DFT results

Compound; Case; Method; Remark; Result
(V_N + F) near the interface of GaN(1-100) with overlying SiO2; in the GaN, 0.5 Å away from interface 1; HSE06 hybrid DFT; "one site in one model; the defect moves or rebonds away from this site; includes a wider rearrangement of the stack; not checked against measurements"; "F binding energy E_b (free-atom reference, E_F at the GaN VBM, positive = bound) 2.34 eV; E_bind(F) (isolated-atom reference, exothermic positive, E_F at midgap of GaN) 3.94 eV"
V_N–F pair near the Si3N4/GaN heterointerface on the polar faces; interface 2 (Si3N4 on N-polar GaN(000-1)), 6.0 Å into the GaN; HSE06 hybrid DFT; "one site in one model; not checked against measurements"; "fluorine binding energy (positive when bound, relative to the free atom) for a charge-conserving reaction at q = +2 6.19 eV; fluorine binding energy (positive when bound, relative to the free atom) for a charge-conserving reaction at q = +1 3.61 eV; fluorine binding energy (positive when bound, relative to the free atom) for a charge-conserving reaction at q = 0 4.37 eV; F binding energy E_b (free-atom reference, E_F at the GaN VBM, positive = bound) 5.84 eV; E_bind(F) (isolated-atom reference, exothermic positive, E_F at midgap of GaN) 4.88 eV; fluorine binding energy referenced to the isolated atom in the n-type limit (Fermi energy at the CBM of GaN, positive if favorable) 4.35 eV"
oxygen-vacancy–fluorine complex near the interface of an amorphous La2O3 film on amorphous SiO2; depth in a-La2O3 = 6.1 Å, relative to interface 1; r2SCAN meta-GGA; "one site in one model; includes a wider rearrangement of the stack; not checked against measurements"; "fluorine binding energy (positive when bound, relative to the free atom) for a charge-conserving reaction at q = +1 7.18 eV; fluorine binding energy (positive when bound, relative to the free atom) for E_F at the bottom of the conduction band of amorphous La2O3 6.12 eV"
C_O-F complex near the a-Al2O3/a-InGaZnO4 interface; depth in a-InGaZnO4 = 1.2 Å, relative to interface 1; HSE06 hybrid DFT; "one site in one model; its depth differs with its charge; includes a wider rearrangement of the stack; not checked against measurements"; fluorine binding energy (positive when bound, relative to the free atom) for a charge-conserving reaction at q = -1 5.11 eV